DFT results

LaNaSe2 (space group R-3m); HSE06@PBE; calculated Eg (direct) 3.530 eV
Al5As2InN4 (space group R3), under biaxial strain of +2.4% in the (0001) plane, other dimensions fixed; GW (G0W0 from r2SCAN); calculated Eg (direct) 2.450 eV
S2Se4Sn2Zr (space group P3m1); HSE06+D3(BJ); calculated Eg (direct) 1.556 eV; directionally averaged hole effective mass (harmonic mean) 0.613 m0; G_VRH 26.75 GPa; E_VRH 66.23 GPa; C11 131.2 GPa; C12 32.12 GPa
AuBaNaSeTe (space group P2), [010] axis strained uniaxially by -2.4%; AM05; calculated Eg (direct) 2.429 eV